Crystal	Space group	Functional	E_f [eV per atom]
trivanadium tetrasulfide (V3S4)	P63/m	r²SCAN	-1.26
La3O6Sn	R3	r²SCAN	-3.13